{"formula": "Hf2NbC2", "sg": "C2/c", "case": "dilute Pd solute", "xc": "r2SCAN", "heat of solution of palladium on the carbon sublattice [eV]": 3.20, "ΔH_sol(Pd on C site) at saturation [eV]": 4.23, "volume change per Pd atom substituting for C [Å3]": 13.3}